## amorphous Al2O3 with 7.2 OH groups/nm², surface O atom (bonded to 2 Al; accepting an H bond from N; 2.4 Å below the adsorbate-free surface's top heavy atom) beside reacted W(NtBu)2(NMe2)2 (turned into C12H31N4W (with H from the slab, on O)), surface concentration Γ = 0.45 nm⁻²
r²SCAN ΔSCF on r²SCAN+rVV10 geometries results
remark: its lab check passed, but had no case like this; one small patch, and a learned potential made the glass; the surface is metastable, as it has a lower form; other products may be lower
O 1s XPS peak position on a binding-energy scale zeroed at the adsorbate-free surface's vacuum level and calibrated with one measured line: 535.36 eV
ΔE_B(O 1s) relative to the substrate line: -0.68 eV
O 1s XPS shift due to initial-state effects, measured from the substrate's own peak: -0.46 eV
core-hole screening contribution to the O 1s BE shift relative to the substrate signal: -0.22 eV

## hydroxylated m-HfO2(-111) slab with 2.3 singly coordinated and 2.3 bridge-bonded OH groups per nm² of surface, surface O atom (bonded to 2 H and Hf; donating an H bond to O; 0.4 Å above the adsorbate-free surface's top heavy atom) beside reacted CF3COOH (split into C2F3O2 (on Hf) and H (on O)), surface concentration Γ = 0.76 nm⁻²
PBEsol ΔSCF on r²SCAN+rVV10 geometries results
remark: its lab check passed, but had no case like this; other products may be lower
O 1s XPS peak position on a binding-energy scale zeroed at the adsorbate-free surface's vacuum level and calibrated with one measured line: 538.32 eV
ΔE_B(O 1s) relative to the substrate line: 2.98 eV

## amorphous SiO2 with 4.1 Si-CH3 per nm², O atom (in O2; bonded to O, and to Si of the surface) of reacted O3 (split into CH3O (with CH3 from the slab, with no bond to the surface) and O2 (on C and Si)), coverage 0.69 per nm²
PBEsol ΔSCF on r²SCAN+rVV10 geometries results
remark: its lab check passed, but had no case like this; one small patch, and a learned potential made the glass; other products may be lower
O 1s XPS peak position on a binding-energy scale zeroed at the adsorbate-free surface's vacuum level and calibrated with one measured line: 538.09 eV
ΔE_B(O 1s) relative to the substrate line: 0.79 eV